Calculated properties

With r2SCAN, we obtain for the (11-20) surface of CuGaTe2 (R-3m) (6.1 Å film) (remark: doubtful: it includes the strain energy of another functional's geometry) a surface energy σ of 0.47 J m⁻². Calculations on the (112̄0) facet of NiAs-type CrTe (#194) (8.2 Å slab) with PBE yield a surface energy σ of 0.45 J m⁻². With PET-OMat-S (machine-learned potential), we obtain for the (001) facet of monoclinic CuCo₂ (#10) (12.1 Å slab) a surface energy σ of 1.67 J m⁻². Calculations on the (0001) facet of hexagonal Pb₂Mo (#180) (5.0 Å slab) with PW91 (remark: doubtful: it includes the strain energy of another functional's geometry) yield a surface energy σ of 0.02 J m⁻². With PBE, we obtain for the (100) facet of tetragonal HfSi₄C₅ (#82) (10.6 Å slab) (remark: doubtful: it includes the strain energy of another functional's geometry) a surface energy σ of 3.40 J m⁻². Calculations on the (110) facet of orthorhombic MgCO₃ (#62) (9.4 Å slab) with SevenNet-0 (machine-learned potential) yield a surface energy σ of 0.61 J m⁻². Calculations on the (110) facet of monoclinic Ni₃Fe₄ (#12) (11.8 Å slab) with RPBE (remark: doubtful: it includes the strain energy of another functional's geometry) yield a surface energy σ of 2.32 J m⁻². With PET-OMat-S (machine-learned potential), we obtain for the (110) facet of tetragonal AlCuTe₂ (#122) (6.4 Å slab) a surface energy σ of 0.28 J m⁻². With PBE, we obtain for the (010) facet of orthorhombic PbGeO₄ (#65) (13.7 Å slab) a surface energy σ of 0.61 J m⁻². Calculations on the (110) facet of L10 AgAu (#123) (8.2 Å slab) with PBE yield a surface energy σ of 0.90 J m⁻². Calculations on the (100) facet of tetragonal BiLaOSe₂ (#129) (8.2 Å slab) with PBE+D3(BJ) yield a surface energy σ of 0.68 J m⁻². Calculations on the (110) facet of β-brass (ZnCu) (#221) (12.4 Å slab) with LDA (remark: doubtful: it includes the strain energy of another functional's geometry) yield a surface energy σ of 1.54 J m⁻². Calculations on the (110) facet of B2 PdMn (17.4 Å slab) with r2SCAN (remark: not the ground state; doubtful: it includes the strain energy of another functional's geometry) yield a surface energy σ of 1.35 J m⁻². With LDA, we obtain for the (0001) facet of α-Zr (#194) (12.8 Å slab) (remark: doubtful: it includes the strain energy of another functional's geometry) a surface energy σ of 1.82 J m⁻². Experimentally, Zr (α (hcp), P63/mmc) has a mean surface energy of 1.9 J/m². With MACE-MPA-0 (machine-learned potential), we obtain for the (112̄0) facet of rhombohedral Ag (#166) (4.3 Å slab) a surface energy σ of 0.85 J m⁻². When Ag (Fm-3m) is measured, the mean surface energy is 1.14 J/m² (crystal-vapor). With MACE-MPA-0 (machine-learned potential), we obtain for the (11-20) surface of PbSbAsO6 (P312) (7.7 Å film) a surface energy σ of 0.75 J m⁻².